Calculations on a Fe substitutional on Pb (Fe_Pb) in rutile PbO₂ (1 in every 8 substituted) with PBEsol+U+SOC yield a total magnetization of the cell of 3.963 μ_B, a highest spin moment of any atom of 3.637 μ_B and a maximum absolute site-resolved orbital moment m_orb of 0.019 μ_B.

Calculations on Co₃Al [Fm3̄m, cubic] with LDA yield a net magnetic moment μ of 0.9 Bohr magnetons per atom.